a bilayer of PtSSe (Se-Pt-S from the bottom) on SnS2 in AbC BcA stacking, sites lettered from the bottom, anions in capitals, strained to a common lattice / HSE06 on r2SCAN+rVV10 geometries (remark: not checked against measurements) / calculated energy band gap: 1.3 eV
amorphous In-Zn oxide (In:Zn = 2:1), In atom (bonded to 6 O; 3.83 Å from the defect) at an O vacancy (charge +2; the missing O was bonded to 1 In and 3 Zn; nearest metals Zn at 1.9 Å, Zn at 2.3 Å, Zn at 2.4 Å, In at 2.5 Å and In at 3.3 Å) / DFT-r2SCAN (remark: not checked against measurements; a learned potential made the glass; without the cell's charged background, about 0.2 eV higher per unit of positive charge; with the core hole its sign may differ) / initial-state In 1s core-level binding energy shift relative to the In average in the defect-free film: 0.66 eV / In 1s binding energy shift in the initial-state approximation, relative to the same atom without the defect: 0.30 eV
aqueous-phase reaction Si(OH)3-Si(SiH3)(GeH3)2 + OH⁻ (Si–Si cleavage, SiGe cluster model), with 3 extra explicit water molecules and 1 M etchant, via an associative route / LC-ωPBE-D3(BJ)/SMD//B3LYP-D4 (remark: this method missed its lab check; in ωB97M-V/SMD it lies below a neighboring minimum, so is no barrier from that side) / ΔG_TS2 (Si-Si breaking, T = 25 °C, relative to the free reactants): 22.0 kJ mol⁻¹
amorphous mixed oxide of indium, gallium and zinc in the atomic proportions 2:1:2, Zn atom (bonded to 5 O; to 4 O without the defect; 2.60 Å from the defect) at interstitial H (charge -1; as a hydroxyl; nearest metals Ga at 2.3 Å, Ga at 2.5 Å, Ga at 2.6 Å, Zn at 2.6 Å and In at 2.6 Å) / DFT-r2SCAN (remark: such values missed their lab check; a learned potential made the glass; metals trap two of the electrons, and in HSE06 such forms are almost never as stable as charge +1; includes a lasting rearrangement of the glass) / ⁶⁷Zn C_Q: 20.5 MHz / quadrupolar asymmetry: 0.25
H-capped Ge(100)-(2×1) dimer surface, one H per dimer atom, after Cl substitution of 1.6 H per square nanometre, removal of one surface atom as GeCl2(g), surface area of 1.28 nm² per cell / r2SCAN+rVV10 (remark: not checked against measurements; an upper bound) / energy of removal at the most favourable site found, using surface ligands where any are needed: 4.62 eV
hydroxylated α-cristobalite SiO2(101) (single silanols, 4.9 OH/nm²), band of the antisymmetric Ru-C stretch of CH bonded to two C and Ru (one mode per cell) at the reacting site after the step O-H* + Ru(EtCp)(dmpd) → O-Ru(EtCp)* + Hdmpd (dmpd = 2,4-dimethylpentadienyl), in-plane cell area of 1.6 nm² / rev-vdW-DF2 (remark: not checked against measurements; the product may have lower forms) / IR intensity per cell with the field normal to the surface: 2.0 km/mol
amorphous In-Ga-Zn oxide (In:Ga:Zn = 1:3:6), H atom (of a hydroxyl; nearest O at 0.989 and 1.76 Å; its O has Zn at 2.02 Å (which has 4 O), Zn at 2.08 Å (4 O), In at 2.46 Å (5 O)) at interstitial H (charge +1; as a hydroxyl; nearest metals Zn at 2.2 Å, Zn at 2.4 Å, Ga at 2.4 Å, In at 2.7 Å and Zn at 2.8 Å) / LAK on r2SCAN geometries (remark: such values missed their lab check, which had only other elements; a learned potential made the glass) / electric quadrupole coupling constant C_Q of the ²H nucleus: 0.222 MHz / quadrupolar asymmetry: 0.04
the reactant complex of the gas-phase oxidative addition Ru(CO)3 + PH3 → RuH(PH2)(CO)3, singlet / ωB97X-D3(BJ) / P-H bond length (bond that breaks during the reaction): 1.41 Å / Mayer bond order (MBO) of the P–H bond cleaved during the reaction: 0.94 / d(Ru–P) for the bond formed by the reaction: 2.33 Å / Mayer bond order of the Ru–P bond formed in the reaction: 0.71 / d(Ru–H) for the bond formed by the reaction: 3.18 Å / Mayer bond order of the Ru–H bond formed in the reaction: 0.00